trigonal Ca2LiRb3F9 (P-3m1) | HSE06 hybrid DFT | calculated band gap: 0.36 eV
orthorhombic Ti3Am2K2O10 (Fmm2) | r2SCAN meta-GGA | calculated minimum direct band gap: 0.28 eV | calculated band gap including spin-orbit coupling: 0.16 eV
orthorhombic AgMgY3 (Cmcm) | r2SCAN meta-GGA | number of 4d electrons per yttrium atom in filled states: 2.2 | barycentre of the filled part of the Y 4d band referenced to the Fermi energy: -1.20 eV | number of 4d electrons per silver atom in filled states: 9.7 | barycentre of the filled part of the Ag 4d band referenced to the Fermi energy: -4.90 eV
tetragonal Bi2O2ICl (P4mm) | r²SCAN+rVV10 | nearest-neighbour Bi–O distance: 2.32 Å | nearest-neighbour Bi–Cl distance: 3.08 Å | nearest-neighbour Bi–I distance: 3.35 Å
orthorhombic IrYH3 (Cmcm), recoil-free γ-ray resonance absorption by iridium-193 | r2SCAN meta-GGA | isomer shift at Ir nuclei with respect to a metallic Ir absorber: 0.30 mm/s
hexagonal SnV4GeN2 (P-6m2) | r2SCAN meta-GGA | density of states at the Fermi level: 0.66 per eV per atom
triclinic Ag2CePbBr8 (P-1) | r²SCAN+rVV10 shifted to the HSE06 gap | principal refractive index at 589 nm (46° from b): 2.02 | refractive index at 589 nm in a direction 33° from the a axis: 2.36 | refractive index n for 589 nm light polarised at 28° to the c axis: 2.55
trigonal KScS2O8 (P-3m1) | r2SCAN meta-GGA | DOS effective mass m_d* of the conduction band: 1.9 m_0 | effective density of states in the conduction band at 300 K: 6.5e+19 cm^-3 | energy of the next conduction band above the lowest one: 0.30 eV | hole effective mass: 4.3 m_0 | effective hole mass for density of states calculations: 17 m_0 | N_v at 300 K: 1.7e+21 cm^-3